First-principles data

monoclinic BaSi(PO₄)₂ (C2/m, No. 12); r2SCAN; avg. Bader charge (Ba): 1.71 e; avg. Bader charge (Si): 3.39 e; avg. Bader charge (P): 3.91 e; avg. Bader charge (O): -1.61 e
CaLaAgSn (F-43m); r2SCAN; avg. Bader charge (Ca): 1.35 e; avg. Bader charge (La): 1.36 e; avg. Bader charge (Ag): -1.03 e; avg. Bader charge (Sn): -1.68 e
C6H8MnO4S2 (P21212); r²SCAN+rVV10; avg. Bader charge (Mn): 1.52 e; avg. Bader charge (H): 0.08 e; avg. Bader charge (C): 0.50 e; avg. Bader charge (O): -1.29 e; avg. Bader charge (S): -0.02 e
orthorhombic Ca₅YIn₆ (Immm, No. 71); r2SCAN; avg. Bader charge (Ca): 1.31 e; avg. Bader charge (Y): 1.46 e; avg. Bader charge (In): -1.33 e
C12H18Cu4I4N4 (P-1); r²SCAN+rVV10; avg. Bader charge (N): -1.32 e; avg. Bader charge (H): 0.05 e; avg. Bader charge (Cu): 0.41 e; avg. Bader charge (C): 0.36 e; avg. Bader charge (I): -0.42 e
triclinic CsRb₂CrF₆ (P-1, No. 2); r²SCAN+U; avg. Bader charge (Cs): 0.92 e; avg. Bader charge (Rb): 0.91 e; avg. Bader charge (Cr): 2.05 e; avg. Bader charge (F): -0.80 e
monoclinic plutonium(III) bromide (PuBr₃) (C2/m, No. 12); r²SCAN+rVV10; avg. Bader charge (Pu): 1.92 e; avg. Bader charge (Br): -0.64 e
BaPd4Al8 (I4/mmm); r2SCAN; avg. Bader charge (Ba): 1.04 e; avg. Bader charge (Pd): -1.94 e; avg. Bader charge (Al): 0.84 e
cubic EuRh₃B (Pm-3m, No. 221); r2SCAN; avg. Bader charge (Eu): 1.40 e; avg. Bader charge (Rh): -0.43 e; avg. Bader charge (B): -0.10 e
hexagonal Ti₂PtAs₂ (P6₃/mmc, No. 194); r2SCAN; avg. Bader charge (Ti): 1.46 e; avg. Bader charge (Pt): -1.11 e; avg. Bader charge (As): -0.90 e
LiSr2Ge3 (Fmmm); r2SCAN; avg. Bader charge (Li): 0.83 e; avg. Bader charge (Sr): 1.37 e; avg. Bader charge (Ge): -1.19 e
orthorhombic MoPt₅ (Cmmm, No. 65); r2SCAN; avg. Bader charge (Mo): 1.31 e; avg. Bader charge (Pt): -0.26 e